{"compound": "reaction MoO(acac)2* → MoO(acac)* + acac* on Mo(110)", "system": "acac: acetylacetonate", "method": "rev-vdW-DF2", "remark": "the barrier may be far too high, as the path may not begin at the reactant's lowest pose", "breaking Mo-O bond distance at the TS [Å]": 2.65, "TS imaginary mode frequency with a frozen slab (absolute value) [cm⁻¹]": 14, "transition-state net Bader charge of the adsorbate [e]": -2.85, "ZPVE correction to the forward barrier height [eV]": 0.03}
{"compound": "reaction MoO(OH)* → MoO* + OH* on Mo/Si-terminated tetragonal MoSi2(110)", "method": "rev-vdW-DF2", "breaking Mo-O bond distance at the TS [Å]": 2.79, "TS imaginary mode frequency with a frozen slab (absolute value) [cm⁻¹]": 73, "transition-state net Bader charge of the adsorbate [e]": -0.93, "ZPVE correction to the forward barrier height [eV]": -0.03}